trigonal YScAu₂Ge₂ in P3m1 / HSE06 hybrid DFT (remark: without LO-TO splitting) / highest Γ-point phonon frequency 240 1/cm